First-principles data

H-terminated Si(111) (one H per surface Si atom), ordered monolayer of the alkyne C12H5F17 (Si-H* + R-C≡CH → Si-CH=CHR*, R = 1H,1H,2H,2H-perfluorodecyl), 2-molecule cell, 3.13 molecules/nm²; rev-vdW-DF2 (remark: this kind of calculation missed its lab check; such changes were mostly too negative); ΔΦ (vacuum level shift, no band bending): 0.94 eV
bare Ru(0001), chlorotrimethylsilane adsorbed, 1.01 nm² cell, gas at 10 Pa; transition-state theory on r²SCAN+rVV10; lg θ_eq for molecular adsorption at 250 °C, with no reactions considered: -4.0
a shorted capacitor of wurtzite GaN (0001) between Ta-ended TaN(111) electrodes, 8 cation planes thick, rock-salt TaN strained to fit the film, single domain, at the interface that the polarization points away from; r²SCAN+rVV10 (remark: not checked against measurements; an interface reacted); interfacial N–Ta contact density (N in the film, Ta in the electrode): 11.4 per nm²; length of the shortest contact between nitrogen in the film and tantalum in the electrode: 2.09 Å; average N–Ta contact length (N in the film, Ta in the electrode): 2.09 Å; interfacial Ga–Ta contact density (Ga in the film, Ta in the electrode): 34.2 per nm²; length of the shortest contact between gallium in the film and tantalum in the electrode: 3.27 Å; average Ga–Ta contact length (Ga in the film, Ta in the electrode): 3.27 Å
freestanding Hf₀.₅Zr₀.₅O₂ membrane with (001) faces and 6 cation layers, derived from the polar oIII polymorph (Pca2_1), polar axis c, Hf and Zr in alternate planes, 1×2 cell, with 2 × (OH⁻ added on the positive face and H⁺ added on the negative face), doped with 2 N for O and 1 O vacancy per 53 Å² cell, dopants in the middle layers; LDA on r²SCAN+rVV10 geometries (remark: not checked against measurements; includes the doped film's leaving its phase); nitrogen doping energy ΔE for film + NH₃ → doped film + H₂O: 2.644 eV per N
dissociative electron capture by gaseous CBrI₃ to give CI₃ + Br⁻; CCSD(T)//ωB97X-D3(BJ) (remark: not checked against measurements); reaction threshold energy from thermochemistry at 0 K: -1.12 eV
amorphous InGaZnO₄ with a low mass density of 5.53 g cm⁻³, O atom (bonded to 2 In and 1 Ga at 1.79 to 2.10 Å), defect-free, melt-quenched sample 1; LAK on r²SCAN geometries (remark: such values missed their lab check; a learned potential made the glass); ¹⁷O C_Q: 4.18 MHz
P-doped silica glass (PSG, atomic P/Si = 1/8, Si₃₂P₄O₇₄ supercell), reaction Si-O + HBr → Si-Br + H-O of one molecule with one Si-O bond, single reaction site picked for a low TS: breaking bond 1.63 Å, first shell of attacked Si 4 O, first shell of leaving O 2 Si, angle at leaving atom 126°; r²SCAN+rVV10 (remark: the glass is a bond-switching model); zero-point energy correction to the pre-reaction complex energy (relative to the free gas and the empty glass): 0.05 eV
ferroelectric orthorhombic HfO₂, F_O center, charge 0, spin 1/2, on the O site with 3 Hf at a mean 2.10 Å, about C1 symmetry, nucleus: Hf with 7 O at 2.06 to 2.25 Å, 3.16 Å from the atom with the most spin; DFT-HSE06 (remark: this charge is never the stable one; the electron may be partly the host's own); Voronoi spin population of the atom: 0.217 electrons; local s-channel spin population (PAW-sphere projection): 0.001 electrons; p-orbital spin population in the atom's PAW sphere: 0.004 electrons; integrated d spin density inside the atomic PAW sphere: 0.174 electrons
single Na atom on freestanding graphene containing a C monovacancy at 6% biaxial tension; rev-vdW-DF2 on r²SCAN+rVV10 geometries (remark: not checked against measurements; the saddle is unconfirmed; assumes that the spin changes freely); permeation barrier across the sheet, referenced to the landing site: 3.22 eV
Ge-site-doped SiGe (F-43m) with 7.3×10²⁰ Pb atoms per cm³ (3.12% of that sublattice), periodically doped ordered alloy, neutral impurities, r2SCAN cell parameters from before doping, excluding SOC; LAK on r²SCAN geometries (remark: not checked against measurements); impurity potential seen by electrons 0.04 eV from E_C at a crystal momentum transfer of 0.57 Å⁻¹ (rms matrix element × V_cell): 4 eV Å³
cubic CoSi₂ (Fm3̄m, no. 225), C1 (fluorite) structure, balanced biaxial tensile strain in (110), out-of-plane lattice spacing relaxed; DFT-r2SCAN (remark: past the first instability in r2SCAN); mean in-plane Cauchy stress at a biaxial strain of 6%: 12.1 GPa; mean in-plane Cauchy stress at a biaxial strain of 8%: 13.6 GPa; mean in-plane Cauchy stress at a biaxial strain of 10%: 17.3 GPa; mean in-plane Cauchy stress at a biaxial strain of 12%: 20.8 GPa; mean in-plane Cauchy stress at a biaxial strain of 13.5%: 22.8 GPa; mean in-plane Cauchy stress at a biaxial strain of 13.8%: 22.9 GPa
aqueous [Ni(OH)4]²⁻, distorted tetrahedral, triplet; ωB97M-V/SMD//B3LYP-D4 with no outer waters; q_IAO(Ni): 1.34 e; IAO group charge averaged over the hydroxide ligands: -0.84 e; IAO charge on the most positive H: 0.358 e; integrated spin density on Ni: 1.76
WSe₂/MoSe₂/WSe₂ van der Waals heterostructure with the stacking sequence AbA/BcB/AbA, stacking sequence read from the bottom up, capital letters denote anions, lattice-matched by strain; r²SCAN+rVV10 (remark: not checked against measurements); out-of-plane distance between the interfacial atomic planes of layers 1 and 2 from the bottom: 3.258 Å; out-of-plane distance between the interfacial atomic planes of layers 2 and 3 from the bottom: 3.258 Å
first TS in the Ge-O bond-breaking reaction of HF₂⁻(aq) with the GeO₂ model cluster Ge(OH)₂F-OGe(OH)₃, 3 further explicit waters, etchant at 1 mol/L, associative path; at this point: Ge-F forms and H transfer; ωB97M-V/SMD//B3LYP-D4; Wiberg bond index of the Ge–O bond to the leaving group: 0.75; central Ge atomic charge (IAO): 1.80 e; net atomic charge of the leaving O from IAO population analysis: -0.93 e; Wiberg bond index of the forming Ge–F bond: 0.14
a (001) superlattice of rock-salt MgO and CaO, 3 and 1 cation planes in turn, stress-free, space group P4/mmm, pseudocubic axes a ≤ b; DFT (LDA) (remark: the same calculation in r2SCAN+rVV10 missed its lab check); a-axis soft-mode frequency: 261 cm⁻¹; wavenumber of the soft transverse optical phonon polarised along b: 261 cm⁻¹; ω_soft (E ∥ c): 206 cm⁻¹; soft-mode fraction of the ionic dielectric tensor component ε_ion,aa: 0.90; soft-mode dielectric strength normalised to the sum over all polar phonons (E ∥ b): 0.90; soft-mode fraction of the ionic dielectric constant along c: 0.60
gaseous CHClBr⁻, singlet, anion of: bromochloromethyl radical; ωB97X-D3(BJ); C Hirshfeld charge: -0.35 e; H Hirshfeld charge: -0.02 e; Cl Hirshfeld charge: -0.29 e; Br Hirshfeld charge: -0.34 e
an isolated pair of neutral N and W atoms, lowest electronic state found, classical scattering by the repulsive part of the potential, W striking N at rest, by laboratory energy; scalar-relativistic r²SCAN (remark: not checked against measurements); nuclear stopping cross section at 1412 eV: 489 eV Å²; nuclear stopping cross section at 4237 eV: 924 eV Å²; nuclear stopping cross section at 14125 eV: 1590 eV Å²; nuclear stopping cross section at 42375 eV: 2280 eV Å²
gaseous RuO(OH)2⁻, anion of: dihydroxooxoruthenium; ωB97M-V//ωB97X-D3(BJ); ground-state spin multiplicity (2S + 1): 2
gaseous SiHF2, name: difluorosilyl radical; CCSD(T)//ωB97X-D3(BJ) (remark: not checked against measurements); vertical ionization energy: 9.64 eV; VEA: 1.08 eV; negative-ion vertical detachment energy: 2.31 eV
splitting of adsorbed Ta(NH₃)Br₅ into adsorbed Ta(NH₃)Br₄ and one bromine adatom on the nitrogen-terminated (101̄1) plane of epsilon-phase TaN; optB88-vdW//rev-vdW-DF2 (remark: this method puts whole depositions too far uphill); ΔE of reaction with adsorbates at infinite separation: -3.44 eV
SiMe2(NMe2)2 adsorbed on bare C54-TiSi2(001), intact molecule, surface coverage 0.64 nm^-2; r²SCAN+rVV10 (remark: the thin slab distorts; the surface is metastable, as it has a lower form); min. d(N–Ti), adsorbate N to surface Ti: 2.47 Å; largest change in Si-N bond length on adsorption: 0.101 Å; largest change in C-N bond length on adsorption: 0.046 Å; largest change in C-H bond length on adsorption: 0.016 Å
hexane adsorbed on hydroxylated α-Al2O3(0001), with 15.3 bridging OH per nm², coverage 0.73 per nm², intact; r²SCAN+rVV10; surface deformation energy: 0.00 eV; adsorbate deformation energy: 0.01 eV; interaction energy of the strained adsorbate and surface in the distortion/interaction analysis: -0.62 eV; nonlocal correlation contribution to the adsorption energy (dispersion): -0.39 eV
gaseous GeF2(NH2), name: amidodifluorogermanium; ωB97M-V//ωB97X-D3(BJ) (remark: not checked against measurements); vertical ionization energy: 9.65 eV; adiabatic ionization energy: 8.49 eV; VEA: 2.00 eV; adiabatic electron affinity (AEA): 2.85 eV; negative-ion vertical detachment energy: 3.56 eV
the gas-phase reaction AlCl(OiPr)2 → Al(OiPr)2 + Cl; ωB97M-V//PBE0-D3(BJ) (remark: not checked against measurements); reaction enthalpy for bond cleavage at 298 K: 510.6 kJ/mol; reaction Gibbs free energy at 298 K and 1 bar: 467 kJ/mol; reaction Gibbs free energy at 500 K and 1 bar: 437 kJ/mol; reaction Gibbs free energy at 700 K and 1 bar: 407 kJ/mol